Formula, Space group, Case, Theory, Remark, Result
(11-20) AgPdZr surface, P6_3/mmc, 4.7 Å film, LDA, -, density of states within about 0.2 eV of the Fermi level 0.836 states/eV per atom
CaPd2In7, I4/mmm, "(100) surface, 9.2 Å film", r2SCAN, doubtful, density of states within about 0.2 eV of the Fermi level 0.601 states/eV per atom
(100) Ge2Ti3Zr surface, I4mm, 7.4 Å film, HSEsol, -, density of states within about 0.2 eV of the Fermi level 0.887 states/eV per atom
C2TiV2, R-3m, -, PBEsol, -, density of states within about 0.2 eV of the Fermi level 0.357 states/eV per atom; shear modulus (Hill average) 141.3 GPa; Young's modulus (Hill average) 354.1 GPa; elastic constant C11 459.6 GPa; elastic constant C12 119.9 GPa; elastic constant C13 130.9 GPa
(11-20) AlBa2PPt6 surface, R-3m, 6.5 Å film, PBEsol, -, density of states within about 0.2 eV of the Fermi level 0.596 states/eV per atom
LuCd, -, "(110) film, about 13 Å thick, with Hg for the outermost Cd", MS1, -, density of states within about 0.2 eV of the Fermi level 0.630 states/eV per atom
(110) Co2NiRh surface, P4mm, 3.6 Å film, r2SCAN, -, density of states within about 0.2 eV of the Fermi level 0.887 states/eV per atom; spin polarisation near the Fermi level -62.70 %; largest spin moment on one atom 2.137 μB
(110) Ca2LaNi surface, P4mm, 7.5 Å film, r2SCAN, -, density of states within about 0.2 eV of the Fermi level 0.894 states/eV per atom
(110) MoPd2 surface, Cmcm, 8.3 Å film, HSE06, -, density of states within about 0.2 eV of the Fermi level 0.652 states/eV per atom
(100) Cs3O4Pt surface, I4/mmm, 10.1 Å film, HSE06, "doubtful: the cells may be in different spin or electronic states, so their differences needn't come from the stated change", density of states within about 0.2 eV of the Fermi level 0.603 states/eV per atom
(11-20) AlHf2N surface, R-3m, 7.9 Å film, PBEsol, -, density of states within about 0.2 eV of the Fermi level 0.523 states/eV per atom
(11-20) Bi2PtSe surface, R-3m, 5.9 Å film, PBEsol, -, density of states within about 0.2 eV of the Fermi level 0.517 states/eV per atom
GaGe2Bi, I-42d, "(110) surface, 6.4 Å film", PBEsol, doubtful, density of states within about 0.2 eV of the Fermi level 0.321 states/eV per atom
PdTiZr, P4/nmm, -, BEEF-vdW, -, density of states within about 0.2 eV of the Fermi level 0.936 states/eV per atom
(001) GePtSb surface, P2_1/c, 5.8 Å film, PBEsol, -, density of states within about 0.2 eV of the Fermi level 0.238 states/eV per atom
(100) AgGa2Rh2 surface, P4/mbm, 10.6 Å film, r2SCAN, -, density of states within about 0.2 eV of the Fermi level 0.431 states/eV per atom
Hf3Ti2C2N3, Imm2, -, HSE06, -, density of states within about 0.2 eV of the Fermi level 0.243 states/eV per atom
(110) Ru3V2Zr surface, P4/mmm, 8.4 Å film, LDA, -, density of states within about 0.2 eV of the Fermi level 1.217 states/eV per atom
(100) AuPtRhTi surface, I-4m2, 5.9 Å film, HSE06, -, density of states within about 0.2 eV of the Fermi level 0.619 states/eV per atom
Ta5Nb4Pt, -, "(110) film, about 9 Å thick ({110} on the underlying cubic axes), with Zr for the outermost Nb", r2SCAN, -, density of states within about 0.2 eV of the Fermi level 1.175 states/eV per atom
Ru3GeSi2, P4/mmm, "(110) surface, 6.2 Å film", r2SCAN, -, density of states within about 0.2 eV of the Fermi level 0.577 states/eV per atom
HfSe6TaTi, Cm, "sheet, 1 layer", optB88-vdW, -, density of states within about 0.2 eV of the Fermi level 0.431 states/eV per atom
(110) Cu4Si surface, I4/m, 11.9 Å film, r2SCAN, -, density of states within about 0.2 eV of the Fermi level 0.285 states/eV per atom
NiPt5, -, "(010) film, about 12 Å thick, with Pd for the outermost Pt", PBEsol, -, density of states within about 0.2 eV of the Fermi level 1.705 states/eV per atom; spin polarisation near the Fermi level -32.54 %; largest spin moment on one atom 0.805 μB